Calculated properties

Al6P3AsSb2 in P3m1, neutral P-on-As antisite, 48-atom cell by B1WC → theoretical largest spacing between adjacent energy levels near the Fermi level 0.976 eV, theoretical energy separation between the highest filled and lowest empty states 0.976 eV
tetragonal In5CuS4Se4 in #111 by DFT (PBEsol) → theoretical largest spacing between adjacent energy levels near the Fermi level 0.306 eV, theoretical energy separation between the highest filled and lowest empty states 0.306 eV; vs experiment: In5CuS4Se4 (phase not stated): band gap = 1.3 eV (film, spray-pyrolysed)
LN-type SnZnO3, Nb on the Sn site (NbSn), 25% Nb by hybrid DFT (HSE06) (remark: doubtful: the moment doesn't fit the electron count, so bands are partly filled on this k-mesh) → theoretical largest spacing between adjacent energy levels near the Fermi level 3.546 eV, theoretical energy separation between the highest filled and lowest empty states 0.000 eV, total spin moment per cell 0.778 μ_B, largest on-site spin moment 0.578 μ_B; vs experiment: undoped SnZnO3 (R3c): band gap = 3.4 eV
monoclinic Zr2MnIn2S6 in #12 by HISS (remark: not the ground state) → theoretical largest spacing between adjacent energy levels near the Fermi level 1.452 eV, theoretical energy separation between the highest filled and lowest empty states 1.452 eV, largest on-site spin moment 4.604 μ_B